Simulation summary

Mg2ZnO3 [Cc] (-2.4% biaxial strain in the (001) plane) was studied in DFT (r2SCAN) (remark: without LO-TO splitting), where its highest phonon wavenumber at q = 0 (without LO–TO splitting) equals 582 cm⁻¹.

ordered Sn0.25Si0.75 [Pmmn] ((010) biaxial strain, ε = -1.5%) was studied in TASK, where its calculated direct gap E_g,dir equals 0.726 eV.

the Mo-Rh-Cu compound MoRhCu2 [P4/mmm] was studied in DFT-LDA, where its calculated E_g equals 0.00 eV.

Within DFT (r2SCAN), TeS [P1] (-3% biaxial strain in the (001) plane) (remark: doubtful: it relaxed to a cell whose proportions differ from the given one's by over 8%) is found to have a lowest zone-centre optic mode frequency (negative when imaginary) of 49.48 cm⁻¹, an average high-frequency dielectric constant of 10.98 and a n_∞ (orientational average) of 3.313.